crystal  space group  theory  result
S4O11  No. 4  r2SCAN meta-GGA  mass density 2.18 g/cm^3; energy relative to the most stable decomposition products 8 meV/atom; cohesive energy 3.96 eV per atom
Zn3BeTe4  No. 156  r²SCAN+rVV10  mass density 5.56 g/cm^3; energy relative to the most stable decomposition products 27 meV/atom; cohesive energy 2.86 eV per atom
Ir2SiTe3  No. 4  r²SCAN+rVV10  mass density 10.65 g/cm^3; energy relative to the most stable decomposition products 55 meV/atom; cohesive energy 4.98 eV per atom
Re4OsN  No. 187  r2SCAN meta-GGA  mass density 20.31 g/cm^3; energy relative to the most stable decomposition products 8 meV/atom; cohesive energy 7.27 eV per atom; DOS(EF) 0.44 per eV per atom